DFT results

Compound  Symmetry  System  Theory  N(E) within ~0.4 eV of E_F [states/eV per atom]
FeAl3Si2  I4cm  -  vdW-DF-cx  0.239
Ba2Au3SnSb4  C222  Sr dopant on a Ba site (SrBa), 1-in-6 replacement  hybrid DFT (HSE06)  0.246